When In-substituted wurtzite Ga0.75Sc0.25N (16.7% cation-site substitution) (stress-free, Ga28Sc12In8N48 SQS supercell, one configuration) is calculated with DFT-HSE06 (remark: not checked against measurements), the ε11^S (static, ⊥ c) is 10.34 and the c-axis static dielectric constant, strain-clamped is 12.32.
When La-substituted wurtzite GaN (8.33% cation-site substitution) ((0001) film, biaxial strain ε = +2%, one quasi-random cation arrangement in a Ga44La4N48 cell) is calculated with DFT-r2SCAN (remark: not checked against measurements), the ε11^S (static, ⊥ c) is 11.94 and the c-axis static dielectric constant, strain-clamped is 12.79.
We ran DFT (LDA) on Y-substituted wurtzite Ga0.75Sc0.25N (2.08% cation-site substitution) (stress-free, Ga35Sc12YN48 SQS supercell, one configuration) (remark: not checked against measurements) and found that its ε11^S (static, ⊥ c) is 10.81 and its c-axis static dielectric constant, strain-clamped is 13.15.
We ran DFT (LDA) on wurtzite Zn0.67Mg0.33O with 2.08% of the anions replaced by S (stress-free, Zn32Mg16O47S SQS supercell, one configuration) (remark: not checked against measurements) and found that its ε11^S (static, ⊥ c) is 7.65 and its c-axis static dielectric constant, strain-clamped is 8.63.
We ran DFT-r2SCAN on wurtzite AlN with Zn on 8.33% of the cation sites and Si on 8.33% of the cation sites ((0001) film at +3% biaxial strain, one quasi-random Al40Zn4Si4N48 cell) (remark: not checked against measurements) and found that its ε11^S (static, ⊥ c) is 8.86 and its c-axis static dielectric constant, strain-clamped is 10.18.
We ran DFT-PBEsol on Gd-substituted wurtzite AlN (8.33% cation-site substitution) ((0001) film, biaxial strain ε = +3%, one quasi-random cation arrangement in an Al44Gd4N48 cell) (remark: not checked against measurements) and found that its ε11^S (static, ⊥ c) is 9.69 and its c-axis static dielectric constant, strain-clamped is 12.03.
When wurtzite Al0.67Sc0.33N with Ga on 16.7% of the cation sites ((0001) film at -3% biaxial strain, one quasi-random Al24Sc16Ga8N48 cell) is calculated with r2SCAN+rVV10 (remark: not checked against measurements), the ε11^S (static, ⊥ c) is 9.46 and the c-axis static dielectric constant, strain-clamped is 11.27.
We ran DFT (LDA) on wurtzite Al0.67Sc0.33N with Ca on 8.33% of the cation sites and O on 8.33% of the anion sites (stress-free, Al28Sc16Ca4N44O4 SQS supercell, one configuration) and found that its ε11^S (static, ⊥ c) is 10.04 and its c-axis static dielectric constant, strain-clamped is 13.81.